Calculated properties

According to optB88-vdW//rev-vdW-DF2, the reaction Ta(NH2)I5* → Ta(NH2)I4* + I* on N-terminated ε-TaN(10-11) (remark: the same calculation in rev-vdW-DF2 missed its lab check; no saddle, as the path falls straight to the products) has a forward barrier on the proposed reaction coordinate, measured from the adsorbed reactant of 0.02 eV.
At the RPBE//rev-vdW-DF2 level, dissociation of adsorbed SiF2CH3 into SiFCH3* and F* on Si-terminated t-WSi2(112) (tetragonal) (remark: the surface itself rearranges; the barrier may be far too high, as the top wasn't joined to the reactant; no saddle, as the path falls straight to the products) shows a forward barrier on the proposed reaction coordinate, measured from the adsorbed reactant of 0.71 eV.
At the optB88-vdW//rev-vdW-DF2 level, the reaction Ti(CH3)2Cp2* → Ti(CH3)Cp2* + CH3* on Si-terminated C54-TiSi2(111) precovered with 2.8 (Cp) per nm² (surface cell area 1.82 nm²) (remark: the same calculation in rev-vdW-DF2 missed its lab check on clean surfaces' barriers; no saddle, and the path may rise further) shows a forward barrier on the proposed reaction coordinate, measured from the adsorbed reactant of 0.21 eV.
According to rev-vdW-DF2, the reaction CO* → C* + O* on Mo(321) precovered with 9.0 CO per nm² (1.11 nm² cell) (remark: this method missed its lab check on clean surfaces' barriers; the surface itself rearranges; the layer rearranges into a lower form than its reference; the layer has a lower arrangement that the search missed; counts from the reactant's rearranged layer; the search may have missed a lower arrangement of the layer; no saddle was found on the path) has a forward barrier on the proposed reaction coordinate, measured from the adsorbed reactant of 0.00 eV.
At the r2SCAN+rVV10//rev-vdW-DF2 level, O2* dissociation to 2 O* on CO/Ru(0001) at a coverage of 5.9 CO/nm² (surface cell area 1.02 nm²) (remark: the same calculation in rev-vdW-DF2 missed its lab check on clean surfaces' barriers; an adsorbed state may be short-lived; no saddle, as the path falls straight to the products) shows a forward barrier on the proposed reaction coordinate, measured from the adsorbed reactant of 0.06 eV.